Simulation summary

4H-SiC (P63mc), Ga on Si's site, 4H polytype, charge 0, spin 1/2, on the hexagonal site of Si, about C1 symmetry, nucleus: C with 3 Si at 1.85 to 1.87 Å and 1 Ga at 2.06 Å, with the most spin; PBEsol on HSE06 geometries; A_iso(¹³C) 7.54 MHz; dipolar ¹³C hyperfine coupling constant T (A∥ = a_iso + 2T) 11.3 MHz; net unpaired spin inside the atomic Voronoi polyhedron 0.114 electrons